Computed values

K2CoO3 (C2/m)
functional: r2SCAN+rVV10
largest site-resolved magnetic moment: 2.74 Bohr magnetons
magnetisation μ_0M: 0.00 T
FM stabilisation energy against the most favourable competing order: -397 meV per magnetic atom

NaTi6H2Cl14 (P-3m1)
functional: r2SCAN+rVV10
density: 2.71 g/cm3
decomposition energy ΔE_d (compound minus competing phases): 73 meV per atom
atomisation energy per atom: 4.06 eV atom⁻¹
density of states at the Fermi level: 0.37 per eV per atom

FePO4 (Pnma)
functional: r²SCAN
density: 2.44 g/cm3
atomisation energy per atom: 5.32 eV atom⁻¹
experiment: FePO4 (phase not stated): density = 3.04 g/cm³

FeScNbO6 (P1)
functional: r2SCAN+U
cell volume per atom: 12 Å³ per atom